DFT results

TaVW4Mo2 (P-4m2), neutral tungsten-site vacancy (v_W) (site 3 of 3), 32 atoms/cell by r2SCAN+D3(BJ)-ATM -> density of states within about 0.4 eV of the Fermi energy 0.570 states/eV per atom
ZnGa3Al12 (P4/mmm), neutral aluminum-site vacancy (V_Al) (site 2 of 5), 32 atoms/cell by SOGGA -> density of states within about 0.4 eV of the Fermi energy 0.404 states/eV per atom
Mg4Zn3 (R-3), silver substituting for magnesium (Ag_Mg) (next to 8 Mg and 6 Zn), 1 of 16 replaced by DFT (r2SCAN) -> density of states within about 0.4 eV of the Fermi energy 0.277 states/eV per atom
Zr5TaC2N4 (P-6m2), neutral tantalum-site vacancy (V_Ta), 48 atoms/cell by DFT (r2SCAN) -> density of states within about 0.4 eV of the Fermi energy 0.246 states/eV per atom
LaPdGe2 (Cmcm) by hybrid DFT (HSE06) -> density of states within about 0.4 eV of the Fermi energy 0.328 states/eV per atom
Sc4IrNi2Zn (R-3m), neutral Zn-on-Ir antisite, 32-atom cell by rMS-RPBEl -> density of states within about 0.4 eV of the Fermi energy 0.642 states/eV per atom
Ca2MgNi2 (P4/mbm), neutral magnesium-site vacancy (V_Mg), 30 atoms/cell by DFT (r2SCAN) -> density of states within about 0.4 eV of the Fermi energy 0.628 states/eV per atom
FeNb2TeS5 (Cm) by rVV10 -> density of states within about 0.4 eV of the Fermi energy 0.427 states/eV per atom, spin polarisation near the Fermi level -56.23 %, largest local magnetic moment (spin contribution) 2.166 Bohr magnetons
Sc5Pd2Au (I4/mcm), zirconium substituting for scandium (Zr_Sc) (12-fold site), 1 of 20 replaced by DFT (r2SCAN) -> density of states within about 0.4 eV of the Fermi energy 1.044 states/eV per atom
La16SiSb11Bi4 (I-42m) by SG4 -> density of states within about 0.4 eV of the Fermi energy 0.381 states/eV per atom
Fe11Co (P-6m2) by hybrid DFT (HSE06) -> density of states within about 0.4 eV of the Fermi energy 0.821 states/eV per atom, Voigt–Reuss–Hill shear modulus 204.3 GPa, Young's modulus E in the Hill approximation 507.2 GPa, elastic constant C11 613.2 GPa, elastic constant C12 208.6 GPa, elastic constant C13 159.9 GPa
Hf2PdCu2 (P4/mbm), Cd substituting for Pd, 1 in 6 by optB86b-vdW -> density of states within about 0.4 eV of the Fermi energy 0.806 states/eV per atom
NbMn4In (F-43m) by WC -> density of states within about 0.4 eV of the Fermi energy 1.399 states/eV per atom, spin polarisation near the Fermi level -4.55 %, largest local magnetic moment (spin contribution) 2.162 Bohr magnetons
Sc4PtAu2Zn (R-3m), nickel substituting for platinum (Ni_Pt), 1 of 4 replaced by DFT-PBEsol -> density of states within about 0.4 eV of the Fermi energy 0.750 states/eV per atom
D022 titanium trialuminide, scandium substituting for aluminum (Sc_Al) (site 1 of 2), 1 of 27 replaced by DFT (LDA) -> density of states within about 0.4 eV of the Fermi energy 0.521 states/eV per atom
CaY2Cu6 (P6/mmm), neutral Cu interstitial, 27-atom cell by hybrid DFT (HSE06) -> density of states within about 0.4 eV of the Fermi energy 0.477 states/eV per atom